{"formula": "interstitial H near the interface of amorphous Al2O3 on β-Ga2O3(-201)", "case": "0.2 Å into the β-Ga2O3 from interface 1, bonded to 1 O at charge +1, bonded to 3 Al at charge -1", "xc": "TASK", "remark": "one site in one model; its depth differs with its charge; the same calculation in HSE06 missed its lab check", "defect transition energy (+1/-1) measured upward from the top of the β-Ga₂O₃ valence band [eV]": 3.88}